the study of a defect (r2SCAN, against HSE06's band edges) predicts that an indium-for-silicon substitution in Cu₂ZnSiTe₂S₂ (No. 5) has a defect formation energy at mid-gap under the most favorable growth conditions of 0.47 eV.
r²SCAN predicts that Hf₂Zr₃N₄ (No. 164) has a calculated density of 9.58 g/cm³, an E_compound − E_competing phases of 38 meV atom⁻¹, a cohesion energy of 7.19 eV atom⁻¹ and a density of states at the Fermi energy of 0.45 per eV per atom.